formula  space group  functional  sizes of spin moments (with spin-orbit coupling, Nb) [μB]  net spin moment (with spin-orbit coupling) [μB per formula unit]
Nb<sub>2</sub>TeSe<sub>3</sub>  No. 156  r2SCAN+rVV10  0.50  1.68